amorphous Ga-Zn oxide (Ga:Zn = 2:1), Zn atom (bonded to 4 O; 2.39 Å from the defect) at an O vacancy holding two H (charge +2; as one H on metal and a hydroxyl; the missing O was bonded to 3 Ga; nearest metals Ga at 1.6 Å, Ga at 2.0 Å, Ga at 2.3 Å, Zn at 3.1 Å and Ga at 3.2 Å) by r2SCAN (remark: such values missed their lab check; a learned potential made the glass) => ⁶⁷Zn quadrupole coupling C_Q (eQV_zz/h) -24.6 MHz, quadrupole asymmetry parameter η 0.14
BN [F-43m], F migration by the interstitial mechanism, path: the lowest for long-range travel, charge -1 by HSE06 (remark: depends on the cell's size; not checked against measurements) => activation energy for migration 1.21 eV, ΔV_m (> 0 if the migration barrier rises under compression) 1.8 Å³, lowest slope of migration energy vs. tensile biaxial strain in the (001) plane among hop orientations -88 meV/%, rate of change of the diffusion barrier with equibiaxial tensile strain in the (001) plane, highest value over orientations -64 meV/%, (∂E_m/∂ε)_min over orientations, uniaxial stress along [110], tension positive -286 meV/%, maximum strain derivative of the migration barrier over orientations, uniaxial stress along [110] (tensile strain positive) 197 meV/%
unpassivated clean GaSb(110) surface, reaction Mg (adatom) + Ga (top layer) → Mg (top layer) + Ga (adatom) (an adatom's exchange into the top layer), 1.58 nm² supercell by r2SCAN+rVV10 => zero-point energy correction to the activation energy -0.01 eV, zero-point correction to ΔE_rxn -0.01 eV
[Pt(NH3)(OH)(H2O)2]⁺(aq), sq. planar, 2S + 1 = 1 by ωB97M-V/SMD//B3LYP-D4 with no outer waters => WBI(Pt–NH3) 0.51, Wiberg bond index (WBI) between Pt and the hydroxo ligand 0.56, smallest Pt–O(water) Wiberg bond index (WBI) 0.28, maximum Pt–OH₂ Wiberg bond index 0.29
hydroxylated monoclinic ZrO2 (-111) surface with a bridging OH density of 4.5 nm⁻², reaction [C5H7O2]* + Hf(NMe2)4 → NMe2* + [C5H7O2]Hf(NMe2)3* (Hf(NMe2)4 = tetrakis(dimethylamido)hafnium) at a full inhibitor layer of acetylacetone (enol) (bound by Hacac + OH* → C5H7O2* + H2O; 3.0 per nm²), less one molecule per cell,, at a gas pressure of 10 Pa, in a 1.33 nm² simulation cell by transition-state theory on r2SCAN+rVV10 (remark: not checked against measurements; from a constrained structure, not a true saddle; the constraint may raise the top; the reference layer relaxed to a lower form; the top lies beyond the product, and no barrier on the way was located; with estimated vibrations) => log10 of the attempt frequency for reaction from the adsorbed state in s⁻¹ at 250 °C 7.1
amorphous In-Ga-Zn oxide (In:Ga:Zn = 2:3:1), In atom (with a share of the trapped electrons; neighbours O at 2.13, 2.20, 2.21 and 2.32 Å; nearest metal Ga at 2.70 Å; 2.87 Å from the defect) at interstitial H (charge -1; as a hydroxyl; nearest metals Zn at 2.5 Å, Ga at 2.6 Å, In at 2.8 Å, In at 2.9 Å and In at 3.0 Å) by HSE06 on r2SCAN geometries (remark: such values missed their lab check, which had only other elements; a learned potential made the glass; metals trap two of the electrons, and in HSE06 such forms are almost never as stable as charge +1; includes a lasting rearrangement of the glass) => ¹¹⁵In quadrupolar coupling constant C_Q -247 MHz, quadrupole asymmetry parameter η 0.06
Zn2SnO4 [P4_122, no. 91], Ge(Zn) center, at the 4a Wyckoff position, CN = 6 (O), d_avg = 2.13 Å, growth conditions most favourable for incorporation, Δμ(Ge) = -0.12 eV, Δμ(Zn) = -0.48 eV, zero = pure element by r2SCAN with HSE06 band edges (remark: a lower state may be missing; not checked against measurements) => defect formation energy of the +2 charge state for E_F at the valence band edge -5.05 eV, E_form (E_F at midgap) -1.78 eV
zincblende SiGe, B(i) center, alloy with ordered site occupancies, in the most stable geometry found along its diffusion pathway by r2SCAN (remark: a rival form or path lies close; not checked against measurements) => charge-state +1 relaxation volume, Fermi level pinned to the valence band edge 15.7 Å³, trace of the relaxation volume tensor for q = +1, E_F at the CBM 12.9 Å³
dissociative electron attachment to gas-phase MoSF yielding S⁻ and MoF by PBE0-D3(BJ)//ωB97X-D3(BJ) (remark: not checked against measurements) => thermochemical threshold at 0 K 2.42 eV
gas-phase DEA channel GeH(OH)3 + e⁻ → GeH(OH)2 + OH⁻ by ωB97M-V//ωB97X-D3(BJ) (remark: not checked against measurements) => thermochemical threshold at 0 K 2.76 eV
single Ru adatom on TiN(111) with 1 ML of O occupying the sites of the next N layer by r2SCAN+rVV10 (remark: this method missed its lab check on metal adatoms; an idealized termination) => adatom adsorption energy, E_ads = E(slab+atom) − E(slab) − E(atom) -2.890 eV
[Ru(NH3)2(OH)(H2O)3]⁺(aq), S = 0 state in an octahedral environment by B3LYP-D4/C-PCM with no outer waters => bond distance between Ru and the ammonia nitrogen 2.103 Å, Ru–OH bond length 2.079 Å, shortest Ru–O(aqua) bond length 2.207 Å, longest Ru–water bond distance 2.227 Å